[r2SCAN on r2SCAN+rVV10 geometries] compacted SiO₂ glass, one Ne atom, diffusion bottleneck of a single cell, in an Si10O10 ring, centered 1.84 Å from the closest atom of the guest-free glass, closest contact d(Ne–O) = 2.28 Å (remark: not checked against measurements; the glass is a bond-switching model): gas permeation barrier, taken as the maximum insertion energy along the easiest path through the glass with respect to the free gas = 0.89 eV, migration barrier from the lowest-energy site to the highest saddle point on the most favorable path through the glass = 0.92 eV
[PBE0-D3(BJ) on r2SCAN+rVV10 geometries] OSG (SiCOH) with two methyl groups per three Si atoms (modeled as Si₂₇C₁₈O₄₅H₅₄), one NO molecule, bottleneck of one cell, d(center–nearest atom) = 1.58 Å in the unperturbed host, guest–host d_min = 2.47 Å for O···H (remark: not checked against measurements; the glass is a bond-switching model; the search can miss sites where the gas takes an electron or reacts): gas permeation barrier, taken as the maximum insertion energy along the easiest path through the glass with respect to the free gas = 0.17 eV, migration barrier from the lowest-energy site to the highest saddle point on the most favorable path through the glass = 0.43 eV